compound & space group & method & remark & computed bandgap energy [eV] \\
\hline
In$_{4}$SeS$_{5}$ & No. 156 & HSE06 & - & 2.07 \\
TiZr$_{3}$Ge$_{4}$O$_{12}$ & No. 6 & HSE06 & - & 3.76 \\
Al$_{9}$In$_{9}$Ag$_{17}$LiO$_{36}$ & No. 156 & r2SCANh & - & 2.02 \\
wurtzite-stannite HgAg$_{2}$GeS$_{4}$ & - & HSE06 & - & 1.32 \\
MnBaF$_{4}$ & No. 36 & r2SCAN+U & - & 4.17 \\
alpha-Co$_{2}$SiO$_{4}$ & - & r2SCAN & - & 1.16 \\
Ga$_{2}$CuAgO$_{4}$ & No. 187 & an optimally tuned hybrid with spin-orbit coupling & - & 2.15 \\
V$_{3}$Ba$_{2}$O$_{9}$ & No. 9 & r2SCAN+U & - & 1.61 \\
Al2CS & I-42d & HSE06 & - & 2.52 \\
Cr16Ta15VO88 & R3m & HSE06 & - & 2.99 \\
GaTb$_{3}$Te$_{2}$ & No. 12 & r2SCAN+rVV10 & 4f levels left out & 0.00 \\
Cd$_{3}$Ba$_{4}$Li$_{2}$As$_{6}$ & No. 63 & DD-RSH-CAM with spin-orbit coupling & - & 0.98 \\